| crystal | space group | system | theory | remark | result |
|---|---|---|---|---|---|
| rhombohedral Hf₂V₃Co | R-3m, No. 166 | under uniaxial strain of +1% in the [11-20] direction | r2SCAN | - | density of states within about 0.2 eV of the Fermi level 0.633 states/eV per atom; energy relative to the unstrained cell 0.785 meV/atom; uniaxial stress, positive in tension 1.642 GPa |
| tetragonal Sr₃Sc₂O₅Se | P4/mmm, No. 123 | at the lattice parameters of Sr₃Sc₂O₅Te | PBEsol | - | calculated smallest direct gap 2.856 eV |
| tetragonal V₄MoAl | P4/mmm, No. 123 | - | MACE-MPA-0 (machine-learned potential) | - | volume 14.0 Å³ per atom |
| tetragonal LaAg₂Al₂ | I4/mmm, No. 139 | (110)-plane biaxial strain: +1.5%, cell clamped out of plane | HSE06 | - | calculated band gap 0.00 eV |
| orthorhombic Ag₂CdPbS₂Se₂ | Fmm2, No. 42 | under +1.2% shear between [100] and [010] | r2SCAN | without LO-TO splitting | highest zone-center phonon frequency 267 cm⁻¹ |
| cubic AgCuSb | F-43m, No. 216 | - | HSE06 | - | volume 19.7 Å³ per atom |
| tetragonal In₂YSi₂ | I4/mmm, No. 139 | - | PET-MAD-S 1.6 (machine-learned potential) | without LO-TO splitting | highest zone-center phonon frequency 426 cm⁻¹ |
| orthorhombic NbVFe | Imma, No. 74 | biaxially strained by +1.2% in the (010) plane | PET-OMat-S (machine-learned potential) | - | lowest optical phonon at the zone centre (negative if imaginary) 102.4 cm⁻¹ |